single Pd adatom on uncoated AlN(10$\bar{1}$0), before reaction with the surface by GGA-PBEsol (remark: the same calculation in r2SCAN+rVV10 missed its lab check) => binding energy relative to the free atom (positive = bound) 3.06 eV
CoSi2 (Fm-3m), (110) surface by optB88-vdW//rev-vdW-DF2 (remark: not checked against measurements) => WF 5.1 eV [experiment: CoSi2 (Fm-3m): work function = 4.62 eV (polycrystal)]
gas-phase reaction Al(acac)I2 → Al(CH3C(O)CHC(CH2)O)I2 + H, acac: acetylacetonate by a collision-limit estimate on ωB97M(2)//PBE0-D3(BJ) with Lindemann falloff (remark: not checked against measurements) => upper bound on the rate constant as log10(k/s⁻¹), 300 °C, 100 Pa N$_2$ -19.3
amorphous InGaZnO$_4$ with 6.9 OH groups/nm², Si atom (bonded to 3 H and N; one of 2 alike) of intact adsorbed trisilylamine, θ = 0.86 nm⁻² by PBEsol ΔSCF on r2SCAN+rVV10 geometries (remark: its lab check passed, but had no case like this; one small patch, and a learned potential made the glass; the surface is metastable, as it has a lower form; at best metastable, as a reacted form is lower) => binding energy E$_b$ of the silicon 2p3/2 level with respect to the vacuum level of the surface without adsorbates (calibrated to one measured line) 105.73 eV
P42/nmc tetragonal Hf$_{0.5}$Zr$_{0.5}$O$_2$:(Ga,F), Ga on 3.12% of cation sites, F on 1.56% of anion sites, zero pressure, one Zr$_{16}$Hf$_{15}$GaO$_{63}$F SQS by HSE06 on r2SCAN+rVV10 geometries (remark: the same calculation in r2SCAN+rVV10 missed its lab check) => E − E_Pca2_1 40.3 meV per formula unit
solid Y$_2$O$_3$ (Ia-3), etch reaction 1/2 Y2O3(s) + 3 HCl(g) + PMe3(g) → YCl3(PMe3)(g) + 1.5 H2O(g) by RPBE//r2SCAN+rVV10 (remark: only r2SCAN+rVV10 has a lab check's verdict) => ΔE$_{overall}$ per atom removed -0.90 eV
gaseous HfCl2(OH)2, name: dichlorodihydroxohafnium by B2GP-PLYP-D3(BJ)//ωB97X-D3(BJ) (remark: not checked against measurements) => IE_v 11.26 eV, adiabatic ionization energy 10.68 eV, adiabatic electron affinity (EA_a) 0.16 eV, anion VDE 2.07 eV
the reaction SiF3N(CH3)2* → SiF2N(CH3)2* + F* on Si-terminated C49-TiSi2(021) (axes a < c < b) by harmonic transition-state theory on RPBE//rev-vdW-DF2 (remark: DFT didn't follow the whole path) => log10 of the site-normalized backward rate constant in s⁻¹ at unit coverages, 300 °C 6.8, reactive sticking coefficient at 300 °C (log10) -16.0
normal As–As bond in the vicinity of the GaAs(001)/Al$_2$O$_3$ interface (GaAs with As termination), 1.0 Å into the GaAs from interface 1, the upper As-terminated (001) face of GaAs against Al2O3, total charge 0, reaction: As-As + H2O → As-OH + H-As by RPBE (remark: one path at one site in one model; an end point may not be fully relaxed; more than one step, with one saddle converged; not checked against measurements) => forward energy barrier 1.44 eV, back-reaction barrier, E$_b$,rev 0.29 eV
gaseous AlMe3(NHMe2) by PBE0-D3(BJ) => Al-C bond distance, center to ligand 1.983 Å, Al-N bond distance, center to ligand 2.073 Å, IAO net atomic charge on the central aluminum atom 1.06 e, QTAIM atomic charge q(Al) at the central atom 2.35 e
the reaction Ru(C6H6)(chd)* → Ru(cyclo[CCHCHCHCHCH])(chd)* + H* on Ru(0001) precovered with 2.5 CN per nm², 1.59 nm² cell, chd: 1,3-cyclohexadiene by harmonic transition-state theory on r2SCAN+rVV10//rev-vdW-DF2 (remark: the same calculation in rev-vdW-DF2 missed its lab check on clean surfaces' barriers; any barrier to entering the layer is left out) => log10 of the reactive uptake coefficient at 300 °C, excluding site blocking by the layer 0.0
Σ3 (22-1)/(001)[1-10] asymmetric tilt grain boundary in fluorite NiSi2 by RPBE (remark: not checked against measurements) => grain boundary formation energy 0.565 J/m2